DFT results

r2SCAN+rVV10 run on Bi4Si3O12 in I-43d finished: bulk modulus = 73 GPa
DFT-r2SCAN run on B₅PS in P6₃mc, #186 finished: net moment = 0.00 μB/atom
DFT-r2SCAN run on TiNb₃Al₂₀ in P312, #149 finished: volume = 16.0 Å³/atom
DFT-HSE06 run on CuGaGe₂P₄ in I-42m, #121 finished: net moment = 0.00 μB/atom
DFT-HSE06 run on LuCuMgTe₃ in R3m, #160 finished: computed least direct gap = 2.18 eV
r2SCAN+U run on LaCu₂O₄ in C2/m, #12 finished: bulk modulus = 83 GPa
DFT-r2SCAN run on ScZrV2O6 in R3 finished: bulk modulus = 197 GPa
r2SCAN+U run on Ca4CrV3O12 in P-1 (remark: without LO-TO splitting) finished: top optical phonon = 773 cm-1